{"compound": "(101) face of α-cristobalite SiO₂ carrying 4.9 NH₂ per nm²", "system": "etch step (*O)2SiF2 + HF(g) + HF(g) → (*O)SiF3 + *OH + HF(g) (HF breaking the Si-O back bond, with a second HF as the proton's relay; once the site has reacted with 1 HF), in-plane cell area of 1.63 nm²", "method": "HSE06-D3(BJ)//r2SCAN+rVV10 with a ωB97M-V cluster correction", "remark": "not checked against measurements; a better way to the gas may need less; the surface is metastable, as it has a lower form", "E_des of the gaseous product [eV]": 0.43}